DFT results

At the DD-RSH-CAM level, interstitial Cl in MgZnSe2 (P-4m2) (an ordered alloy) (remark: a lower state may be missing; a further charge may be stable; this method missed its lab check) shows a lowest stable charge of -1 e.
According to DFT-HSE06, the point defect Mn_i in β-molybdenum disilicide (P6222) (remark: a lower state may be missing; a charge may not be stable; a further charge may be stable; this method missed its lab check) has a lowest stable charge of -2 e.
At the DFT-HSE06 level, the point defect Ba_Sn in ordered inverse spinel zinc orthostannate (P4122) (remark: a further charge may be stable) shows a lowest stable charge of -2 e.
According to r2SCAN+rVV10 with HSE06 band edges, the point defect Pt_Mo in rhombohedral molybdenum(IV) sulfide (remark: a charge may not be stable) has a lowest stable charge of -2 e.
At the r2SCAN+rVV10 with HSE06 band edges level, the point defect Rh_Cd in ordered Mg0.75Cd0.25Te (P-43m) (alloy with ordered site occupancies) shows a lowest stable charge of -1 e.
At the DFT-HSE06 level, the point defect Fe_i in o-hafnium dioxide (Pca21) (remark: a lower state may be missing; this method missed its lab check) shows a lowest stable charge of -2 e.
According to DD-RSH-CAM, the point defect P_i in stibnite antimony(III) sulfide (Pnma) (remark: a lower state may be missing; a charge may not be stable; this method missed its lab check) has a lowest stable charge of -3 e.
At the DFT-HSE06 level, the point defect Ni_Nb in ferroelectric LN (R3c) (remark: a charge may not be stable; a further charge may be stable; this method missed its lab check) shows a lowest stable charge of -5 e.
At the DFT-HSE06 level, the point defect Ag_i in ordered Sc0.125Al0.875N (Cm) (alloy with ordered site occupancies) (remark: a lower state may be missing; this method missed its lab check) shows a lowest stable charge of -1 e.
According to DD-RSH-CAM, the point defect Co_i in rhombohedral barium titanium oxide (R3m) (remark: a lower state may be missing; a further charge may be stable; this method missed its lab check) has a lowest stable charge of -1 e.
According to DD-RSH-CAM, the point defect Ag_Al in ordered Ga0.75Al0.25P (P-43m) (alloy with ordered site occupancies) has a lowest stable charge of -2 e.